Calculated properties

r2SCAN+rVV10 with HSE06 band edges gives FeSi-type PdGa(100)/orthorhombic InBr(010) (remark: this method failed a lab check: a barrier's change between two metals on one substrate) a Schottky barrier height for electrons of 0.94 eV and a Schottky barrier height for holes of 0.37 eV.